Simulation summary

HSE06 gives Mn substituting for Ni in Zr2NiAl8 (space group P4/mmm) (1 in 4) a N(E) within ~0.4 eV of EF of 0.306 states/eV per atom.
r2SCAN predicts that a substitutional Hf impurity at the Ti site (HfTi) (site 1 of 3) in ordered TiPtGe0.4Si0.6 (space group Imm2) (x_Hf = 10%) has a calculated largest eigenvalue gap in the neighborhood of the Fermi level of 1.129 eV and a calculated HOMO-LUMO energy gap ΔEHL of 1.129 eV.
r2SCAN predicts that the (110) surface of Mg3Au4Zn (space group P4/mmm) (6.9 Å film) has a WF of 4.21 eV.
rev-vdW-DF2 gives NbMo2TiSe8 (space group Pmm2) a calculated band gap Eg of 0.00 eV.
LDA gives a substitutional Sn impurity at the Ni site (SnNi) in spinel nickel germanate (x_Sn = 6.25%) a total spin magnetic moment of the cell of 28.07 Bohr magnetons and a maximum local spin moment of 1.489 Bohr magnetons.
PBEsol gives Mn2TaHf (space group Fm-3m) a calculated band gap Eg of 0.00 eV.
BEEF-vdW predicts that HfSe2I2 (space group P-1) has a ΔHf of -0.95 eV/atom.
PBEsol gives PtNiNb2 (space group C2/m) a ΔHf of -0.40 eV/atom.
r2SCAN+D3(BJ) gives In substituting for V (site 2 of 2) in TaV2SnS8 (space group P2/m) (1 in 4) a substitution energy E_sub of 1.79 eV.
WC predicts that Ge substituting for As in Zn2Si2P3As (space group C2) (1 in 4) has a calculated largest eigenvalue gap in the neighborhood of the Fermi level of 0.893 eV and a calculated HOMO-LUMO energy gap ΔEHL of 0.000 eV.
r2SCAN predicts that HfSc4N4 (space group R-3m) has an incompressibility of 164 GPa.
r2SCAN gives the (001) surface of LiAlSi2O6 (space group C2/c) (7.4 Å film) an E_vac − E_CBM of 2.65 eV.
r2SCAN+D3(BJ) gives ScLuS2Br2 (space group Pmm2) a mean atomic volume of 26.5 Å³/atom.
PBEsol predicts that Y4N2Te3 (space group C2/m) (remark: without LO-TO splitting) has a highest-frequency Γ mode without LO–TO splitting of 627 cm^-1.
LDA gives the (110) surface of MnCoO4 (space group Imma) (4.0 Å film) a N(E) within ~0.2 eV of EF of 0.801 states/eV per atom, a spin polarization near EF of 67.54 % and a maximum local spin moment of 2.207 Bohr magnetons.
TASK predicts that the (101) surface plane of PdRb2Br4Cl2 (space group I4/mmm) (thickness t = 5.9 Å) has an E_vac − E_CBM of 5.09 eV.
r2SCAN predicts that the (100) surface plane of Ga2NiRhLa (space group P4/nmm) (thickness t = 6.4 Å) has an average nearest-neighbour interatomic distance of 2.519 Å, a film thickness (nucleus to nucleus) of 4.649 Å and a shortest interatomic distance d_min of 2.320 Å.
vdW-DF-C09 predicts that Ir substituting for Ti in BaTiO3 (space group Amm2) (1 in 6) (remark: doubtful: it includes the strain energy of another functional's geometry) has a substitution energy E_sub of 7.75 eV.
r2SCAN gives a neutral B vacancy in Ti3B2 (space group P4/mbm) (30-atom cell) an average outward relaxation of the first-neighbor shell around the defect of 0.204 Å and a maximum change in position of a host atom of 0.204 Å.
r2SCAN predicts that CuWTa2 (space group P4/mmm) has a mean atomic volume of 15.9 Å³/atom.
r2SCAN+rVV10 predicts that the (001) surface of RbTiSe2 (space group C2/c) (11.0 Å film) has an E_vac − E_CBM of 4.03 eV.
r2SCAN gives a substitutional Ta impurity at the Sr site (TaSr) in strontium aluminum niobate (Sr2AlNbO6) (space group Fm-3m) (sublattice concentration 1/8) a total spin magnetic moment of the cell of 1 Bohr magnetons and a maximum local spin moment of 0.409 Bohr magnetons.
r2SCAN+rVV10 predicts that Cu substituting for Fe in ScFe4P2 (space group P42/mnm) (1 in 16) has a N(E) within ~0.4 eV of EF of 0.534 states/eV per atom, a spin polarization near EF of -37.67 %, a total spin magnetic moment of the cell of 37.08 Bohr magnetons and a maximum local spin moment of 2.681 Bohr magnetons.
vdW-DF3-opt2 gives a neutral In monovacancy (VIn) (site 1 of 2) in PbIn2Br6 (space group R3) (supercell of 36 atoms) a calculated largest eigenvalue gap in the neighborhood of the Fermi level of 0.595 eV and a calculated HOMO-LUMO energy gap ΔEHL of 0.000 eV.